[r2SCAN] Nb₁₅Ru (#221), neutral Nb monovacancy (VNb) (site 1 of 4), 32-atom cell, Nb-rich: formation energy E_f = 3.28 eV
[PET-OMat-S (machine-learned potential)] Mg3Sc4Al (P4/mmm), neutral Sc-on-Al antisite, 32-atom cell, from the pure elements: formation energy E_f = 1.33 eV
[HSE06] CaFeSbO₅ (#15), neutral Ca monovacancy (VCa), 32-atom cell, from the pure elements (remark: doubtful: it includes the strain energy of another functional's geometry): formation energy E_f = 10.74 eV
[HSE06] Ag₄Al₃ (#71), neutral Ag monovacancy (VAg) (next to 7 Ag and 5 Al), 35-atom cell, Ag-rich (remark: doubtful: it includes the strain energy of another functional's geometry): formation energy E_f = 0.72 eV
[MACE-MPA-0 (machine-learned potential)] Hf₂TiV₂Se₁₀ (#164), neutral Ti-on-Hf antisite defect (Ti_Hf), 45-atom cell, from the pure elements (remark: doubtful: it includes the strain energy of another functional's geometry): formation energy E_f = 0.54 eV
[MACE-MPA-0 (machine-learned potential)] Ca₃Rh₈In (#8), neutral Ca monovacancy (VCa) (next to 3 Ca, 1 In and 12 Rh), 36-atom cell, from the pure elements: formation energy E_f = 3.34 eV
[PET-OMat-S (machine-learned potential)] Mo4Fe3 (Cmmm), neutral Mo vacancy (15-fold site), 42-atom cell, Fe-rich: formation energy E_f = 3.09 eV
[MS-B86bl] ordered Cd₀.₆Hg₀.₄Te (#8), neutral native Cd interstitial (Cdᵢ), 30-atom cell, from the pure elements (remark: doubtful: it includes the strain energy of another functional's geometry): formation energy E_f = 0.83 eV